Simulation summary

Formula; Symmetry; System; Functional; Remark; Result
gas-phase dissociative ionization e⁻ + MoCp(CO)(NO) → MoCp(CO)⁺ + NO + 2 e⁻; -; -; r²SCAN-D4//ωB97X-D3(BJ); not checked against measurements; thermochemical threshold at 0 K 10.18 eV
two-atom system of uncharged Fe and Re in free space; -; lowest electronic state found, relative to the separate atoms; scalar-relativistic MP2; "not checked against measurements; lacks spin-orbit coupling, which matters here; less sure, as one determinant describes the pair poorly; far from CCSD(T), as second order isn't enough"; E_int at R = 1.6 Å -0.793 eV
monoclinic HfO2; P21/c; Bi on Hf's site, charge +1, atom: O with 1 Bi at 2.14 Å and 3 Hf at 2.19 to 2.28 Å, 2.1 Å from the defect; r²SCAN ΔSCF; such values missed their lab check; "O 1s binding energy shift with respect to the corresponding site in the pristine bulk 0.42 eV; O 1s XPS chemical shift vs. the mean of all oxygen sites in the defect-free crystal 0.66 eV; initial-state O 1s binding-energy shift with respect to the corresponding site in the pristine crystal 0.86 eV; core-hole screening component of the oxygen 1s XPS chemical shift vs. the same crystallographic site in the defect-free crystal -0.44 eV"
amorphous In-Ga oxide (In:Ga = 1:1); -; O atom (bonded to 2 In and 1 Ga at 1.95 to 2.14 Å), defect-free, quenched sample 1; r2SCAN; "such values missed their lab check; a learned potential made the glass"; "oxygen-17 quadrupolar coupling C_Q 4.05 MHz; ηQ 0.35"
two-atom system of uncharged Rb and Ba in free space; -; lowest electronic state found; scalar-relativistic r²SCAN; -; "highest occupied molecular orbital (HOMO) energy at r = 1.4 Å -3.04 eV; highest occupied molecular orbital (HOMO) energy at r = 1.5 Å -2.63 eV; highest occupied molecular orbital (HOMO) energy at r = 1.6 Å -2.69 eV; highest occupied molecular orbital (HOMO) energy at r = 1.8 Å -2.16 eV; highest occupied molecular orbital (HOMO) energy at r = 2 Å -1.99 eV; highest occupied molecular orbital (HOMO) energy at r = 2.2 Å -2.05 eV"
amorphous SiO2 with 4.1 OH per nm²; -; "reaction O-[C6H15Si]* + MoO2Cl2 → O-MoOCl2(O[C6H15Si])* at a full inhibitor layer of butyl(dimethylamino)dimethylsilane (bound by SiMe2(nBu)(NMe2) + H* → SiC6H15* + C2H7N; 2.1 per nm²), less one molecule per cell,, 1.45 nm² cell, gas at 10 Pa"; transition-state theory on rev-vdW-DF2//r²SCAN+rVV10; "not checked against measurements; an unconfirmed saddle; one patch of a glass that a learned potential made; the slab has a lower form; with estimated vibrations"; log10 of the first-order rate constant for reaction of the adsorbed species, in s⁻¹, at 400 °C 1.1
amorphous sp²-BN; -; one He atom; transition-state theory on rev-vdW-DF2 on r²SCAN+rVV10 geometries; "not checked against measurements; the glass is a bond-switching model; uncertain by an order of magnitude or more; a real film may be far more permeable"; "log10 of the permeation coefficient in mol/(m·s·Pa) (low-pressure limit, 25 °C, median of 5 cells) -29.5; log10 of the permeation coefficient in mol/(m·s·Pa) (low-pressure limit, 200 °C, median of 5 cells) -23.5; log10 of the permeation coefficient in mol/(m·s·Pa) (low-pressure limit, 400 °C, median of 5 cells) -20.5"
amorphous mixed oxide of indium, gallium and zinc in the atomic proportions 5:1:3; -; "O atom (bonded to 2 In and 2 Zn; 3.37 Å from the defect) at an O vacancy (charge 0; the missing O was bonded to 2 In and 1 Zn; nearest metals In at 1.4 Å, In at 2.1 Å, Zn at 2.2 Å, In at 3.2 Å and Zn at 3.3 Å)"; r2SCAN; "not checked against measurements; a learned potential made the glass; with the core hole its sign may differ"; "initial-state chemical shift of the O 1s binding energy from its mean in the defect-free film 0.22 eV; ΔEB(O 1s, initial state) with respect to the same site in the defect-free cell 0.03 eV"
an O vacancy with added F near the interface of Al2O3 on Al0.25Ga0.75N(0001); -; 0.8 Å into the amorphous Al2O3 from interface 1, the Ga face, (0001), of Al0.25Ga0.75N against Al2O3; HISS; "one site in one model; a nearby site is lower; a lower state of another sort isn't counted; a lower structure may be missing; not checked against measurements"; "passivation reaction energy relative to F₂ molecules, with the Fermi level at Al₀.₂₅Ga₀.₇₅N midgap (negative if exothermic) -5.41 eV; passivation reaction energy (negative if exothermic) from HF, releasing 1/2 H2 (Fermi level at mid-gap of Al0.25Ga0.75N) -2.37 eV"
fluorine substituting for oxygen in amorphous gallium zinc oxide with Ga:Zn = 1:1; -; at an O site originally bonded to Ga at 1.84 Å, Ga at 1.86 Å, Zn at 1.94 Å; r2SCAN; "a learned potential made the glass; not checked against measurements; one site in one model"; transition level ε(+1/-1) measured down from the CBM -0.59 eV
non-crystalline Al₂O₃ carrying 7.2 OH per nm² of surface; -; "O atom (in a molecule with no bond to the surface; bonded to Ru; one of 4 alike) of intact adsorbed RuO4, coverage 0.90 per nm²"; HSE06 ΔSCF on r²SCAN+rVV10 geometries; "not checked against measurements; one small patch, and a learned potential made the glass; the surface is metastable, as it has a lower form; less sure, as electrons probably drifted into a level that the hole pulls down; a charge-transfer final state, so the main line may lie higher"; ΔEB(O 1s) relative to Ru-bonded O in RuO₄ gas -2.38 eV
gas-phase dissociation ReO2(OMe)⁻ → ReO(OMe)⁻ + O; -; -; ωB97M-V//ωB97X-D3(BJ); not checked against measurements; dissociation energy D_0 6.84 eV
amorphous Al₂O₃/amorphous InGa₃Zn₂O₈ heterostructure; -; "O atom (bonded to 3 Al at 1.75 to 1.97 Å; 5.6 Å into the amorphous Al2O3 from the interface) in a stack"; HSE06 ΔSCF; "atoms' shifts narrowly missed their lab check; one small model of the interface; includes this model's interface dipole"; ΔBE(O 1s) vs. the amorphous InGa₃Zn₂O₈ interior mean 0.14 eV
gaseous [AlMe2(OiPr)]2; -; name: isopropoxodimethylaluminium dimer; ωB97X-D3(BJ); -; "Al-Al internuclear distance 2.800 Å; shortest Al–C distance 1.957 Å; shortest Al–O distance 1.854 Å"
disilicon dinitride oxide (Si₂N₂O); Cmc2₁, no. 36; C_N-V_O pair, charge -1, atom: C with 3 Si at 1.75 to 1.76 Å, part of the defect; r²SCAN ΔSCF; such values missed their lab check; "C 1s core-level shift with respect to C_N in the -1 charge state 0.11 eV; initial-state contribution to the C 1s core-level shift relative to substitutional C on the N site in charge state -1 0.28 eV; final-state relaxation contribution to the C 1s BE shift (reference: C on the N sublattice at charge -1) -0.17 eV"
BHCl2 adsorbed on W(110); -; -; r²SCAN+rVV10//rev-vdW-DF2; the same calculation in rev-vdW-DF2 missed its lab check on binding energies; "harmonic free energy of adsorption at 10 Pa and 200 °C -1.48 eV; harmonic free energy of adsorption at 10 Pa and 300 °C -1.22 eV; harmonic free energy of adsorption at 10 Pa and 400 °C -0.95 eV"